Q: What does PBE give for InGaAlSb3 (space group P3m1)?
A: The ΔEf is -0.13 eV per atom.

Task: estimate the r2SCAN result for Mo3Se5Te (space group Cm) (remark: doubtful: it includes the strain energy of another functional's geometry).
Answer: ΔEf -0.66 eV per atom

Q: What does RPBE give for Al2GaInO6 (space group R3) (remark: doubtful: it includes the strain energy of another functional's geometry)?
A: The ΔEf is -2.06 eV per atom.

Task: estimate the PBEsol result for AlGa2InP3Sb (space group Pm).
Answer: ΔEf -0.25 eV per atom